Formula	Space group	System	Functional	Remark	Result
ZrTiVN$_3$	P-3m1	P-3m1 order with 0% unlike pairs	r2SCAN meta-GGA	-	calculated density 6.374 g cm⁻³; mean distance to the closest neighbouring atom 2.136 Å; a-axis lattice constant 3.065 Å; c lattice constant 14.86 Å
Ti$_4$CuAl	P4/mmm	+0.75% biaxial strain in the (110) plane	DFT (PBEsol)	-	electronic DOS in a window of about ±0.2 eV centered on the Fermi energy 0.949 states/eV per atom; strain energy 0.736 meV per atom; avg. in-plane stress (+ = tension) 1.131 GPa
AuInSe$_2$	R-3m	-	PET-OMAD-S (machine-learned potential)	-	mean atomic volume 27.2 A^3/atom
Cs2NbBr4I2	I4/mmm	-	PBEsol+SOC	doubtful: a missing or small moment may come from starting with too little spin, or none	electronic DOS in a window of about ±0.2 eV centered on the Fermi energy 1.088 states/eV per atom